Computed values

PdSi [P4/nmm, no. 129]; PW91; density of electronic states g(E) within roughly 0.2 eV on either side of the Fermi level 0.252 states/eV per atom; Fermi-surface average of v_F 7.105 10⁵ m/s
RuNiAl2 [P4/mmm], (110) surface, 10.5 Å film; GGA-PBE; density of electronic states g(E) within roughly 0.2 eV on either side of the Fermi level 0.523 states/eV per atom
K₂Ba₃Sr₃ [R3m, no. 160], (112̄0) surface, d_slab = 10.6 Å; GGA-PBE; density of electronic states g(E) within roughly 0.2 eV on either side of the Fermi level 1.403 states/eV per atom
CuO [P4₂/mmc, no. 131]; DFT-LDA; density of electronic states g(E) within roughly 0.2 eV on either side of the Fermi level 0.553 states/eV per atom; Fermi-surface average of v_F 3.008 10⁵ m/s